{"formula": "Fr₂HgF₆", "sg": "No. 225", "case": "V_F (q = 0), 36-atom simulation cell, with respect to the elemental phases", "xc": "MS-PBEl", "remark": "doubtful: it includes the strain energy of another functional's geometry", "formation energy [eV]": 0.28}
{"formula": "TaNbO5", "sg": "Cc", "case": "neutral O vacancy (site 5 of 5), 28-atom cell, from the pure elements", "xc": "WC", "remark": "doubtful: it includes the strain energy of another functional's geometry", "formation energy [eV]": 4.98}